Computed values

Crystal & Case & Functional & Remark & Result \\
\hline
(2×2)-O_hcp/Ru(0001) at θ_O = 0.25 & surface Ru atom (bonded to 9 Ru, and to O of the adsorbate; 1.2 Å below the adsorbate-free surface's top heavy atom) beside intact adsorbed acetone, coverage 0.99 per nm² & RPBE ΔSCF on r2SCAN+rVV10 geometries & - & Fermi-referenced Ru 3d5/2 XPS binding energy calibrated to a single measured peak 279.77 eV; ΔBE(Ru 3d5/2) vs. the substrate peak -0.22 eV \\
bare RuAl(110) & surface Ru atom (bonded to 6 Al and 4 Ru, and to N and Hf of the adsorbate; 0.2 Å above the adsorbate-free surface's top heavy atom) beside intact adsorbed HfCp(NMe2)3, coverage 1.00 per nm² & PBEsol ΔSCF on r2SCAN+rVV10 geometries & its lab check passed, but had no case like this; partly dissociated, with a bond stretched by over 18%; its calibration, in a metal, may not carry over; at best metastable, as a reacted form is lower & Fermi-referenced Ru 3d5/2 XPS binding energy calibrated to a single measured peak 278.96 eV \\